With ωB97M-V/SMD//B3LYP-D4, we obtain for TS3, aqueous H2O2 oxidation of Al-As in AlCl2(H2O)-AsH2 (AlAs cluster model) (3 further explicit waters, etchant at 1 mol/L, multistep oxidation; at this point: 2 H transfers) a Wiberg bond index of the Al–As bond to the leaving group of 0.40, a net atomic charge of the aluminum centre from intrinsic atomic orbitals of 1.09 e and a partial charge on the leaving arsenic from intrinsic atomic orbital analysis of 0.27 e. Calculations on the intermediate that forms as HF cleaves the Al–As bond of an aqueous AlCl2(H2O)-AsH2 cluster representing AlAs (3 further explicit waters, etchant at 1 mol/L, direct path with no adduct; at this point: with the bond whole and no new group other than water on the metal) with ωB97M-V/SMD//B3LYP-D4 yield a Wiberg bond index of the Al–As bond to the leaving group of 0.45, a net atomic charge of the aluminum centre from intrinsic atomic orbitals of 1.10 e and a partial charge on the leaving arsenic from intrinsic atomic orbital analysis of 0.29 e. With ωB97M-V/SMD//B3LYP-D4, we obtain for the second intermediate state on the reaction path for Al–As bond rupture by H3PO4 in water-solvated AlCl2(H2O)-AsH2 (cluster model for AlAs) (3 further explicit waters, etchant at 1 mol/L, a path on which the metal first binds the new group; at this point: with the bond whole and a new group other than water on the metal) a Wiberg bond index of the Al–As bond to the leaving group of 0.44, a net atomic charge of the aluminum centre from intrinsic atomic orbitals of 1.09 e and a partial charge on the leaving arsenic from intrinsic atomic orbital analysis of 0.28 e.